Task: estimate the DFT-PBEsol result for the (110) surface of NbFeZn2 [P4/mmm] (3.9 Å film).
Answer: density of states within about 0.2 eV of the Fermi level 0.575 states/eV per atom, spin polarisation near the Fermi level 20.51 % and largest spin moment on one atom 2.468 μB

Q: What does PBE+D3 give for HgIn(11$\bar{2}$0) [R$\bar{3}$m] (slab thickness = 5.6 Å)?
A: The density of states within about 0.2 eV of the Fermi level is 0.515 states/eV per atom.

Task: estimate the r2SCAN+SOC result for orthorhombic W$_2$C(001) (slab thickness = 7.8 Å).
Answer: density of states within about 0.2 eV of the Fermi level 0.536 states/eV per atom

Task: estimate the WC result for WGeSi(100) [I4mm] (slab thickness = 9.9 Å).
Answer: density of states within about 0.2 eV of the Fermi level 0.581 states/eV per atom

Q: What does optB86b-vdW give for the (001) surface of MoSi [P213] (4.8 Å film)?
A: The density of states within about 0.2 eV of the Fermi level is 0.685 states/eV per atom.

Task: estimate the DFT-PBE result for the (010) surface of CoPtGeSi [Pmc21] (6.0 Å film).
Answer: density of states within about 0.2 eV of the Fermi level 0.543 states/eV per atom

Task: estimate the rev-vdW-DF2 result for a freestanding sheet of PbSnSe$_3$ [R3m] (number of layers: 1).
Answer: density of states within about 0.2 eV of the Fermi level 0.370 states/eV per atom

Q: What does DFT-r2SCAN give for TiNbSi$_4$(100) [Pmma] (slab thickness = 5.4 Å)?
A: The density of states within about 0.2 eV of the Fermi level is 0.391 states/eV per atom.